Computed values

compound & symmetry & case & functional & result \\
\hline
tetragonal YAlSi(1 1 0) surface & I4$_{1}$md & 4.3 Å film & LDA & ionization potential (IP) 4.0 eV \\
cubic Rb$_{2}$OsF$_{6}$ & Fm$\bar{3}$m & neutral missing F atom (v$_\text{F}$), 36-atom cell, from the pure elements & PBEsol & E$_{form}$ 4.7 eV \\
monoclinic BaAs$_{2}$O$_{6}$ & C2/c & Bi dopant on an As site (Bi$_\text{As}$) (6-fold site), 1 in 8 & HSE06 & lattice parameter a 7.441 Å; lattice constant b 18.12 Å; length of lattice vector c 5.161 Å; average distance from the dopant site to its 6 nearest neighbors 2.090 Å; volume change per atom 4.094 % \\
orthorhombic Li$_{2}$CdGeS$_{4}$ & Fmm2 & - & HSE06+BSE & refractive index n at 589 nm with electron-hole interaction 2.472 \\